Simulation summary

r2SCAN+SOC predicts that the (110) surface of Ba2 Mg1 Sr1 in P4mm, tetragonal (t_film = 6.0 Å) has a near-Fermi-level density of states (DOS, window half-width ≈ 0.2 eV) of 1.284 states/eV per atom.
PBEsol predicts that a substitutional Br impurity at the O site (5-fold site) in lanthanum ferrite (LaFeO3) in Pnma, orthorhombic (1/24 substitution) has a near-Fermi-level density of states (DOS, window half-width ≈ 0.4 eV) of 0.513 states/eV per atom, a spin polarisation of the electronic states near the Fermi level of -68.64 % and a highest spin magnetic moment among all atomic sites of 3.269 μB.
r2SCAN+SOC gives the (010) surface of Hf3Rh2CuGaAl2 in Amm2 (18.5 Å film) (remark: doubtful: it includes the strain energy of another functional's geometry) a surface energy per unit area of 2.32 J m-2.
LDA predicts that ZrAuGaSn in Pmmm has a near-Fermi-level density of states (DOS, window half-width ≈ 0.4 eV) of 0.454 states/eV per atom.